1. Sc$_6$SbSe$_5$ (space group C2/m): PBEsol ΔE$_f$ -1.6 eV/atom
2. Ti8AgAuGa6 (space group I4/mmm): MACE-MPA-0 (machine-learned potential) ΔE$_f$ -0.4 eV/atom
3. PbSn$_4$Se$_5$ (space group C2/m): r²SCAN ΔE$_f$ -0.5 eV/atom
4. RhCo$_8$ (space group I4/mmm): HSE06 (remark: doubtful: it includes the strain energy of another functional's geometry) ΔE$_f$ -0.1 eV/atom
5. LaY$_4$Al$_5$ (space group P4/mmm): HSE06 (remark: doubtful: it includes the strain energy of another functional's geometry) ΔE$_f$ -0.5 eV/atom
6. ordered In$_{0.75}$Ga$_{0.25}$P$_{0.25}$As$_{0.75}$ (space group P3m1): PBEsol ΔE$_f$ -0.2 eV/atom
7. discandium carbide (space group P$\bar{3}$m1): WC (remark: doubtful: it includes the strain energy of another functional's geometry) ΔE$_f$ -0.5 eV/atom
8. ZrPdGe (space group Pnma): r²SCAN ΔE$_f$ -1.0 eV/atom
9. ordered CoGe$_{1.5}$Sn$_{0.25}$Si$_{0.25}$ (space group Cm): PBEsol ΔE$_f$ -0.2 eV/atom
10. BaMnAs$_2$O$_8$ (space group C2/m): HSE06 (remark: not the ground state) ΔE$_f$ -1.8 eV/atom
11. CaPtAl (space group Pbcm): BEEF-vdW (remark: doubtful: it includes the strain energy of another functional's geometry) ΔE$_f$ -0.9 eV/atom
12. Sr$_2$P (space group Fd$\bar{3}$m): MACE-MPA-0 (machine-learned potential) ΔE$_f$ -0.9 eV/atom